DFT results

Compound; Space group; Method; Result
Nd2Ni2Cd; P4/mbm, #127; r²SCAN; "unscreened plasma frequency 3.43 eV; Fermi-surface rms average of v_F 3.93 ×10⁵ m/s; ρ_0λ product 17.5 ×10⁻¹⁶ Ω m²; plasma frequency along the direction where it is lowest 3.25 eV; max. plasma freq. 3.75 eV; resistivity–mean free path product along the best axis 13.8 ×10⁻¹⁶ Ω m²"
SrHClF2; P2_1/m, #11; r²SCAN; atomic volume 15 Å³/atom
C18H16N2O2; P-1, #2; r²SCAN+rVV10; energy offset between the first and second valence bands 0.06 eV
In4Sn3Bi2; C2/m, #12; r²SCAN+rVV10; atomic volume 29 Å³/atom
Ag3Cd2Cl8; C2/m, #12; r²SCAN+rVV10; atomic volume 24 Å³/atom
Sr2Rh4ZnSn3; P-4m2, #115; r²SCAN; "interband ε_2 at 0.5 eV 78; interband ε_2 at 0.75 eV 45; interband ε_2 at 1 eV 34; interband ε_2 at 1.25 eV 29; interband ε_2 at 1.5 eV 19; interband ε_2 at 2 eV 15"
Rb2K2Au2O; Immm, #71; r²SCAN; atomic volume 32 Å³/atom
Rh3PtBi4; P2/m, #10; r²SCAN; "CIELAB lightness L* 79; CIELAB red-green coordinate a* 4; b* 7; C* value in CIELAB color space 8"